r2SCAN+rVV10 run on Si6BiAs3 [P-3m1] finished: shear modulus of elasticity = 24 GPa, Young's modulus = 59 GPa
r2SCAN+rVV10 run on Cs2NaBiCl6 [Fm-3m] finished: shear modulus of elasticity = 13 GPa, Young's modulus = 33 GPa
r²SCAN run on GdPa4N5 [P4/nmm] finished: shear modulus of elasticity = 102 GPa, Young's modulus = 265 GPa
r²SCAN run on CaCo2B2 [I4/mmm] finished: shear modulus of elasticity = 85 GPa, Young's modulus = 204 GPa
r²SCAN run on Ti4FeCd [P4/mmm] finished: shear modulus of elasticity = 61 GPa, Young's modulus = 157 GPa
GGA-PBE run on LaNi2Si [R-3m] finished: shear modulus of elasticity = 28 GPa, Young's modulus = 76 GPa
r²SCAN run on double perovskite Cs2NaScF6 finished: shear modulus of elasticity = 21.6 GPa, Young's modulus = 55 GPa
r²SCAN run on YAu8 [I4/mmm] finished: shear modulus of elasticity = 16 GPa, Young's modulus = 46 GPa